crystal	symmetry	theory	result
Cs2Ga9Rb	No. 119	r²SCAN	minimum Ga–Ga interatomic distance 2.45 Å; dNN(Rb–Ga) 3.63 Å; minimum Cs–Cs interatomic distance 3.71 Å
CsF5MnOTi	No. 74	r2SCAN+U	dNN(Ti–O) 1.85 Å; dNN(Ti–F) 1.94 Å; dNN(Mn–F) 2.07 Å; dNN(Cs–F) 3.14 Å